DFT results

Calculations on a substitutional Au dopant neighboring a substitutional Te dopant (AuSi–TeSi) in Si (elemental silicon) (+1 charge state, spin-1, near-C_3v symmetry) with r2SCAN on HSE06 geometries (remark: the ground state is unsure) yield a total net spin on gold atoms of 0.33 electrons, a total net spin on silicon atoms of 1.66 electrons and a total net spin on tellurium atoms of 0.01 electrons.